Within DFT-PBEsol, Ti3Ag3Pd2 (R-3m) is found to have a net spin moment of 0.04 μB per atom.